{"formula": "Rb2TlPb3F9", "sg": "Amm2", "xc": "r2SCAN", "calculated band gap [eV]": 4.65}
{"formula": "ScOCl (scandium oxychloride)", "sg": "R-3m, no. 166", "xc": "DD-r2SCANH", "calculated band gap [eV]": 6.40}
{"formula": "PbBi2Po2Te2", "sg": "R-3m", "xc": "HSE06", "calculated band gap [eV]": 0.60}
{"formula": "O6SiTh2", "sg": "C2, no. 5", "xc": "HSE06", "calculated band gap [eV]": 6.27}